Simulation summary

| Formula | Symmetry | Case | Theory | Remark | Result |
|---|---|---|---|---|---|
| copper zinc indium sulfide (Cu2ZnIn2S5) | Cm | In-site vacancy (V_In), Wyckoff position 2a (0.8, 0, 0.82) | r²SCAN with HSE06 band edges | further charges may be stable | unpaired electrons (charge -2) 1; unpaired electrons (charge -3) 0.00 |
| Sr2V2O7 | C2/m | Ni on V's site | r²SCAN with HSE06 band edges | - | unpaired electrons (charge +2) 3; unpaired electrons (charge +1) 2; unpaired electrons (charge 0) 5; unpaired electrons (charge -2) 3; unpaired electrons (charge -3) 2 |
| MgCdGe2As4 | I-4 | V on Mg's site | r²SCAN+rVV10 with HSE06 band edges | further charges may be stable | unpaired electrons (charge +1) 2; unpaired electrons (charge 0) 3 |
| chalcopyrite magnesium silicon phosphide | - | Mg-site vanadium | r²SCAN with HSE06 band edges | - | unpaired electrons (charge +1) 2; unpaired electrons (charge 0) 3 |
| tantalum pentoxide | Cm | O-site F (F_O), 4b (0.43, 0.27, 0.38) | r²SCAN with HSE06 band edges | further charges may be stable | unpaired electrons (charge +1) 0.00; unpaired electrons (charge 0) 1 |
| ordered SrSe0.2S0.8 | C2/m | Sr-site vacancy (V_Sr), Wyckoff position 2a (0, 0, 0) | r²SCAN+rVV10 with HSE06 band edges | - | unpaired electrons (charge +2) 0.00; unpaired electrons (charge -1) 1; unpaired electrons (charge -2) 0.00 |
| Ca4MgSi2N6 | Fddd | Ca-site Li (Li_Ca), Wyckoff site 16g, x = 0.12, y = 0.12, z = 0.47 | r²SCAN with HSE06 band edges | further charges may be stable | unpaired electrons (charge 0) 1; unpaired electrons (charge -1) 0.00 |
| CuAu-ordered copper indium sulfide | P-4m2 | In-site Sn (Sn_In) | r²SCAN with HSE06 band edges | - | unpaired electrons (charge +1) 0.00; unpaired electrons (charge 0) 1 |
| Hg2P2O7·2H2O | P-1 | Hg-site In (In_Hg), site multiplicity 2, Wyckoff letter i, coordinates 0.26, 0.64, 0.26 | r²SCAN with HSE06 band edges | further charges may be stable | unpaired electrons (charge +1) 0.00; unpaired electrons (charge 0) 1 |
| MgZnSe2 | R3m | Se on Zn's site | r²SCAN+rVV10 with HSE06 band edges | - | unpaired electrons (charge +2) 0.00; unpaired electrons (charge +1) 1; unpaired electrons (charge 0) 0.00; unpaired electrons (charge -1) 1; unpaired electrons (charge -2) 0.00 |
| Ca3WO6 | P21/c | W vacancy | r²SCAN with HSE06 band edges | - | unpaired electrons (charge -3) 1; unpaired electrons (charge -4) 0.00; unpaired electrons (charge -6) 0.00 |
| inverse spinel magnesium gallate | Imma | Mg-on-Ga antisite defect (Mg_Ga), Wyckoff position 4a (0, 0, 0) | r²SCAN with HSE06 band edges | further charges may be stable | unpaired electrons (charge 0) 1; unpaired electrons (charge -1) 0.00 |